DFT results

| Formula | Symmetry | Case | Method | Specific surface energy [J m-2] |
|---|---|---|---|---|
| rhombohedral Ni₃Mn₃(AsO₄)₄ (11-23) | R32 | - | r2SCAN+U | 1.0 |
| Ni4B3 | C2221 | (110) surface, no spin | r2SCAN | 2.2 |